Simulation summary

Ba₃P₄ (Fdd2) | derived from diffusion Monte Carlo on cohesion (with LDA's fixed nodes) and from the RPA on formation and cohesion (on r2SCAN's orbitals) | RPA underbinding in the cohesive energy: 0.02 eV atom⁻¹
NaCl-type calcium telluride | derived from diffusion Monte Carlo on cohesion (with LDA's fixed nodes) and from the RPA on formation and cohesion (on r2SCAN's orbitals) | RPA underbinding in the cohesive energy: 0.28 eV atom⁻¹
Sb₄SiSe₈ (F4̄3m) | derived from diffusion Monte Carlo on cohesion (with LDA's fixed nodes) and from the RPA on formation and cohesion (on r2SCAN's orbitals) | RPA underbinding in the cohesive energy: 0.08 eV atom⁻¹
BaAl2O(BO3)2 (R32) | derived from diffusion Monte Carlo on cohesion (with LDA's fixed nodes) and from the RPA on formation and cohesion (on r2SCAN's orbitals) | RPA underbinding in the cohesive energy: 0.31 eV atom⁻¹
P₄N₄F₈ (P2₁/c) | derived from diffusion Monte Carlo on cohesion (with LDA's fixed nodes) and from the RPA on formation and cohesion (on r2SCAN's orbitals) | RPA underbinding in the cohesive energy: 0.23 eV atom⁻¹
SeS₇ (P1̄) | derived from diffusion Monte Carlo on cohesion (with LDA's fixed nodes) and from the RPA on formation and cohesion (on r2SCAN's orbitals) | RPA underbinding in the cohesive energy: 0.16 eV atom⁻¹
SrCa₂N₂ (P3̄m1) | derived from diffusion Monte Carlo on cohesion (with LDA's fixed nodes) and from the RPA on formation and cohesion (on r2SCAN's orbitals) | RPA underbinding in the cohesive energy: 0.20 eV atom⁻¹
Ba₄SrO₅ (I4/m) | derived from diffusion Monte Carlo on cohesion (with LDA's fixed nodes) and from the RPA on formation and cohesion (on r2SCAN's orbitals) | RPA underbinding in the cohesive energy: 0.22 eV atom⁻¹
Al2SiTe (I-42d) | derived from diffusion Monte Carlo on cohesion (with LDA's fixed nodes) and from the RPA on formation and cohesion (on r2SCAN's orbitals) | RPA underbinding in the cohesive energy: 0.18 eV atom⁻¹
Sb₃O₄F (P2/c) | derived from diffusion Monte Carlo on cohesion (with LDA's fixed nodes) and from the RPA on formation and cohesion (on r2SCAN's orbitals) | RPA underbinding in the cohesive energy: 0.15 eV atom⁻¹
jadeite (NaAlSi₂O₆) | derived from diffusion Monte Carlo on cohesion (with LDA's fixed nodes) and from the RPA on formation and cohesion (on r2SCAN's orbitals) | RPA underbinding in the cohesive energy: 0.31 eV atom⁻¹
olivine lithium magnesium phosphate | derived from diffusion Monte Carlo on cohesion (with LDA's fixed nodes) and from the RPA on formation and cohesion (on r2SCAN's orbitals) | RPA underbinding in the cohesive energy: 0.20 eV atom⁻¹
BaCa₂P₂ (P3̄m1) | derived from diffusion Monte Carlo on cohesion (with LDA's fixed nodes) and from the RPA on formation and cohesion (on r2SCAN's orbitals) | RPA underbinding in the cohesive energy: 0.22 eV atom⁻¹
Mg₂SeS (R3m) | derived from diffusion Monte Carlo on cohesion (with LDA's fixed nodes) and from the RPA on formation and cohesion (on r2SCAN's orbitals) | RPA underbinding in the cohesive energy: 0.17 eV atom⁻¹
MgSiAsP (I2₁2₁2₁) | derived from diffusion Monte Carlo on cohesion (with LDA's fixed nodes) and from the RPA on formation and cohesion (on r2SCAN's orbitals) | RPA underbinding in the cohesive energy: 0.14 eV atom⁻¹
BaAl₂Te₂Se₂ (Cccm) | derived from diffusion Monte Carlo on cohesion (with LDA's fixed nodes) and from the RPA on formation and cohesion (on r2SCAN's orbitals) | RPA underbinding in the cohesive energy: 0.24 eV atom⁻¹
SiP4Se8 (F-43m) | derived from diffusion Monte Carlo on cohesion (with LDA's fixed nodes) and from the RPA on formation and cohesion (on r2SCAN's orbitals) | RPA underbinding in the cohesive energy: 0.04 eV atom⁻¹
arsenic trioxide (As₂O₃) (P2₁) | derived from diffusion Monte Carlo on cohesion (with LDA's fixed nodes) and from the RPA on formation and cohesion (on r2SCAN's orbitals) | RPA underbinding in the cohesive energy: 0.18 eV atom⁻¹
sulfur (S) (R3̄) | derived from diffusion Monte Carlo on cohesion (with LDA's fixed nodes) and from the RPA on formation and cohesion (on r2SCAN's orbitals) | RPA underbinding in the cohesive energy: 0.10 eV atom⁻¹
PCl2F (Pnma) | derived from diffusion Monte Carlo on cohesion (with LDA's fixed nodes) and from the RPA on formation and cohesion (on r2SCAN's orbitals) | RPA underbinding in the cohesive energy: 0.15 eV atom⁻¹
LiMgAlF₆ (P321) | derived from diffusion Monte Carlo on cohesion (with LDA's fixed nodes) and from the RPA on formation and cohesion (on r2SCAN's orbitals) | RPA underbinding in the cohesive energy: 0.24 eV atom⁻¹
AlVO4-type aluminum phosphate | derived from diffusion Monte Carlo on cohesion (with LDA's fixed nodes) and from the RPA on formation and cohesion (on r2SCAN's orbitals) | RPA underbinding in the cohesive energy: 0.33 eV atom⁻¹
BaSeF (Cmce) | derived from diffusion Monte Carlo on cohesion (with LDA's fixed nodes) and from the RPA on formation and cohesion (on r2SCAN's orbitals) | RPA underbinding in the cohesive energy: 0.18 eV atom⁻¹
calcium sulfate (CaSO₄) (Pnma) | derived from diffusion Monte Carlo on cohesion (with LDA's fixed nodes) and from the RPA on formation and cohesion (on r2SCAN's orbitals) | RPA underbinding in the cohesive energy: 0.28 eV atom⁻¹
melilite-type strontium magnesium disilicate | derived from diffusion Monte Carlo on cohesion (with LDA's fixed nodes) and from the RPA on formation and cohesion (on r2SCAN's orbitals) | RPA underbinding in the cohesive energy: 0.26 eV atom⁻¹
Al₅O₃N₃ (Pmm2) | derived from diffusion Monte Carlo on cohesion (with LDA's fixed nodes) and from the RPA on formation and cohesion (on r2SCAN's orbitals) | RPA underbinding in the cohesive energy: 0.25 eV atom⁻¹
strontium orthoborate (Sr₃(BO₃)₂) (R3̄c) | derived from diffusion Monte Carlo on cohesion (with LDA's fixed nodes) and from the RPA on formation and cohesion (on r2SCAN's orbitals) | RPA underbinding in the cohesive energy: 0.25 eV atom⁻¹
C4H4N2 (Pnnm) | derived from diffusion Monte Carlo on cohesion (with LDA's fixed nodes) and from the RPA on formation and cohesion (on r2SCAN's orbitals) | RPA underbinding in the cohesive energy: 0.29 eV atom⁻¹
triclinic magnesium pyroborate | derived from diffusion Monte Carlo on cohesion (with LDA's fixed nodes) and from the RPA on formation and cohesion (on r2SCAN's orbitals) | RPA underbinding in the cohesive energy: 0.33 eV atom⁻¹
C₅H₁₁PN₂F₄ (P1̄) | derived from diffusion Monte Carlo on cohesion (with LDA's fixed nodes) and from the RPA on formation and cohesion (on r2SCAN's orbitals) | RPA underbinding in the cohesive energy: 0.23 eV atom⁻¹
SbTeBr (P3m1) | derived from diffusion Monte Carlo on cohesion (with LDA's fixed nodes) and from the RPA on formation and cohesion (on r2SCAN's orbitals) | RPA underbinding in the cohesive energy: 0.10 eV atom⁻¹
SrCa2Sb2 (P-3m1) | derived from diffusion Monte Carlo on cohesion (with LDA's fixed nodes) and from the RPA on formation and cohesion (on r2SCAN's orbitals) | RPA underbinding in the cohesive energy: 0.11 eV atom⁻¹